Computed values

an m-HfO2 (001) slab in vacuum (P21/c, 6 cation layers) (each surface carrying 2 added NH3 per 26 Å²) was studied in HSE06 on r2SCAN+rVV10 geometries (remark: not checked against measurements; the lowest empty level may be a vacuum state; sensitive to the arrangement of H; the k-mesh can miss a band edge), where its χ (mean of both faces) equals 0.68 eV and its theoretical energy band gap (counting any surface states) equals 4.30 eV.

a freestanding Hf0.5Zr0.5O2 membrane with (001) faces and 6 cation layers, derived from the polar oIII polymorph (Pca2_1) (polar axis c, Hf and Zr in alternate planes, in-plane lattice relaxed, with areas as cut, with 1 × (OH⁻ added on the positive face and H⁺ added on the negative face) per 26 Å² cell) was studied in HSE06 on r2SCAN+rVV10 geometries (remark: not checked against measurements; sensitive to the arrangement of H; the k-mesh can miss a band edge), where its bulk-referenced electron affinity (positive polarization face) equals 1.82 eV and its E_vac − E_CBM(bulk) at the negative polar face equals 1.57 eV.

Within r2SCAN+rVV10, a freestanding ZrO2 membrane with (110) faces and 4 cation layers, derived from the polar oIII polymorph (Pca2_1) (polar axis ∥ c, adsorbate-free) (remark: not checked against measurements; the k-mesh can miss a band edge) is found to have an electron affinity (EA) based on the bulk conduction band edge, averaged over the top and bottom surfaces of 1.75 eV.